The recoil ejection of WO from the surface of (2×1)-O phase on W(110), with half a monolayer of O in threefold hollow sites (kick along the outward normal to the group WO as a whole with ligands that it shared with its neighbours, which has 10 W-W and 2 O-W bonds to the surface and whose W lies 1.20 Å below the highest atom, 1.13 nm² cell at 0 K, one trajectory after a recoil of 10.74 eV, the departing fragment being the kicked atoms with any ligands that hung on them, less any that have broken away) was studied in r2SCAN molecular dynamics, where its maximum backward pull on the departing fragment equals 4.87 eV/Å and its elevation gain of the outgoing fragment where the pull-back force peaks equals 0.52 Å.
Within r2SCAN molecular dynamics, the recoil ejection of HfBr from the surface of amorphous HfO2 slab, bare before O was replaced by 2 Br at 0.8 per nm² (kick along the outward normal to the group HfBr as a whole with ligands that it shared with its neighbours, which has 5 Hf-O and 1 Br-Hf bonds to the surface and whose Hf lies 1.65 Å below the highest atom, 1.19 nm² cell at 0 K, one trajectory after a recoil of 20.77 eV, the departing fragment being the kicked atoms with any ligands that hung on them, less any that have broken away) (remark: a learned potential made the glass) is found to have a maximum backward pull on the departing fragment of 6.30 eV/Å and an elevation gain of the outgoing fragment where the pull-back force peaks of 2.77 Å.
The recoil ejection of SiF(OH) from the surface of α-cristobalite SiO2(101), 4.9 nm⁻² F, + 0.6 nm⁻² HF (kick along the outward normal to the group SiF(OH) as a whole, which has 2 Si-O bonds to the surface and whose Si lies 1.47 Å below the highest atom, 1.63 nm² cell at 0 K, one trajectory after a recoil of 17.18 eV, the departing fragment being the kicked atoms with any ligands that hung on them, less any that have broken away) was studied in r2SCAN molecular dynamics, where its maximum backward pull on the departing fragment equals 9.54 eV/Å and its elevation gain of the outgoing fragment where the pull-back force peaks equals 1.00 Å.
Within r2SCAN molecular dynamics, the recoil ejection of CuH from the surface of initially bare Cu(111), then modified (added H: 13.7 per nm²) (kick along the outward normal to the group CuH as a whole with ligands that it shared with its neighbours, which has 9 Cu-Cu, 2 Cu-H and 2 H-Cu bonds to the surface and whose Cu lies 0.79 Å below the highest atom, 0.66 nm² cell at 0 K, one trajectory after a recoil of 5.716 eV, the departing fragment being the kicked atoms with any ligands that hung on them, less any that have broken away) is found to have a maximum backward pull on the departing fragment of 2.37 eV/Å and an elevation gain of the outgoing fragment where the pull-back force peaks of 1.84 Å.
Within r2SCAN molecular dynamics, the recoil ejection of Ge from the surface of fluorinated rutile GeO2(110), with 5.6 terminal F and 5.6 bridging F per nm² (kick along the outward normal to the Ge atom, which has 4 Ge-O and 2 Ge-F bonds to the surface and lies 1.96 Å below the highest atom, 1.07 nm² cell at 0 K, one trajectory after a recoil of 17.16 eV, the departing fragment being the kicked atoms with any ligands that hung on them, less any that have broken away) is found to have a maximum backward pull on the departing fragment of 12.09 eV/Å and an elevation gain of the outgoing fragment where the pull-back force peaks of 0.71 Å.